Simulation summary

crystal, space group, case, method, remark, result
chalcopyrite BeSiN2, I-42d, -1% biaxial strain in the (110) plane, PET-MAD-S 1.6 (machine-learned potential), -, strain energy E_s 2.844 meV per atom; average in-plane stress (tensile positive) -5.779 GPa
LaRhP, I41md, -, DFT-LDA, -, V/N 19.6 Å3/atom
HfZrSi, P4/nmm, -, hybrid DFT (HSE06), -, elastic stiffness constant C33 307.1 GPa; elastic stiffness constant C44 83.45 GPa; isotropic Poisson ratio (VRH) 0.286
AlNiP, I4/mmm, -, DFT (PBEsol), without LO-TO splitting, ω_max(Γ) 429 cm-1
LuAlO3, R-3c, -, r²SCANh, -, calculated band gap E_g 6.93 eV
TiMoZnAl, Pmmm, -, DFT (PBEsol), without LO-TO splitting, ω_max(Γ) 331 cm-1
Ba2Rh, Fm-3m, on the lattice of Sr2Rh, DFT (PBEsol), -, density of states within about 0.2 eV of the Fermi energy 0.723 states/eV per atom; mean Fermi speed 4.517 10⁵ m/s
AlB3N4, P-43m, -, DFT (PBEsol), -, V/N 7.0 Å3/atom